Calculated properties

| Crystal | System | Method | Remark | Result |
|---|---|---|---|---|
| amorphous HfO2 with 6.7 OH/nm² | reaction Hf(NEtMe)4 → HfC12H32N4(H)* (in which the surface's O-H bond parts, with what it took from the surface in brackets; Hf(NEtMe)4 = tetrakis(ethylmethylamido)hafnium) at a full inhibitor layer of ethanol (bound by EtOH + OH* → C2H5O* + H2O; 5.9 per nm²), less one molecule per cell,, A = 1.19 nm² per cell | optB88-vdW//r²SCAN+rVV10 | not checked against measurements; an unconfirmed saddle; crowded by its periodic images; one patch of a glass that a learned potential made | activation energy from the adsorbed state 0.70 eV |
| amorphous SiO2 with 4.1 OH/nm² | reaction O-H* + AlH3(NMe3) → O-AlH2(NMe3)* + H2 (AlH3(NMe3) = trihydrido(trimethylamine)aluminium), A = 1.45 nm² per cell | rev-vdW-DF2//r²SCAN+rVV10 | r2SCAN+rVV10 missed its lab check on barriers; one patch of a glass that a learned potential made; the slab has a lower form | activation energy from the adsorbed state 0.45 eV; E_TS − E(separated reactants) -0.70 eV |
| clean TiN(100) | reaction [C4H9S]* + SiH3(NSi2H6) → NSi2H6* + [C4H9S]SiH3 at a full inhibitor layer of butanethiol (bound by BuSH → C4H9S* + ½ H2; 5.6 per nm²), less one molecule per cell,, A = 1.78 nm² per cell | optB88-vdW//r²SCAN+rVV10 | not checked against measurements; a higher saddle may lie on the way; an unconfirmed saddle; its electronic state is in doubt; other bonds change too; the reference layer relaxed to a lower form | activation energy from the adsorbed state 2.08 eV |
| Si(100)-(2×1), with one H on each dimer atom, carrying the product of Ru(chd)(CO)3 → Ru(chd)(CO)2* + CO | reaction RuH(chd)(CO)2* + H2 → RuH(chd)(CO)(H2)* + CO, A = 1.18 nm² per cell | ωB97M-V//r²SCAN+rVV10 | not checked against measurements; an unconfirmed saddle; other bonds change too; the saddle may be that of another motion | activation energy from the adsorbed state 1.46 eV; E_TS − E(separated reactants) 1.38 eV |
| clean ruthenium (0001) surface | reaction Mn(EtCp)2 → Mn(EtCp)* + EtCp* (Mn(EtCp)2 = bis(ethylcyclopentadienyl)manganese), A = 1.01 nm² per cell | optB88-vdW//r²SCAN+rVV10 | r2SCAN+rVV10 missed its lab check on barriers; crowded by its periodic images; from a constrained structure, not a true saddle; the adsorbed molecule has a nearly broken bond | activation energy from the adsorbed state 0.57 eV |
| amorphous Si3N4 with 4.3×10¹⁴ cm⁻² NH2 and 4.3×10¹⁴ cm⁻² NH | reaction Ru(acac)2(CO)2 → Ru(acac)2(CO)* + CO (Ru(acac)2(CO)2 = bis(acetylacetonato)dicarbonylruthenium), A = 2.33 nm² per cell | r²SCAN+rVV10 | this method missed its lab check on barriers; its edge-sharing tetrahedra may be unusually reactive; one patch of a glass that a learned potential made; the saddle may be that of another motion; the slab has a lower form | activation energy from the adsorbed state 2.03 eV; E_TS − E(separated reactants) 0.99 eV |
| amorphous Al2O3 with 7.2 OH per nm², carrying the product of O-H* + MoCp2H2 → O-MoH2(C5H5)* + CpH | reaction MoH2(C5H5)* + H2 → MoH3* + CpH, A = 1.11 nm² per cell | ωB97M-V//r²SCAN+rVV10 | not checked against measurements; a lower path may exist; a spin crossing wasn't calculated; one patch of a glass that a learned potential made; the slab has a lower form | activation energy from the adsorbed state 1.73 eV; E_TS − E(separated reactants) 1.61 eV |